vdW-DF3-opt2 gives a neutral Bi-on-Pd antisite (BiPd) in Ba5Pd2Bi (Fmmm) (32-atom cell, from the pure elements) (remark: doubtful: it includes the strain energy of another functional's geometry) a defect formation energy of -1.15 eV.

TASK gives a neutral Ra vacancy in RaPdO3 (P63mc) (30-atom cell) a calculated largest Eg near the Fermi energy of 1.980 eV and a calculated energy gap between occupied and unoccupied states of 0.000 eV.

BEEF-vdW gives Zn2InAl2 (I4/mmm) a frequency of the lowest Γ-point optical mode (negative values denote imaginary frequencies) of 64.32 cm-1.

hybrid DFT (HSE06) gives the (100) surface of W3Mo (P4/nmm) (6.3 Å film) an average DOS within approximately ±0.2 eV of the Fermi level of 0.815 states/eV per atom.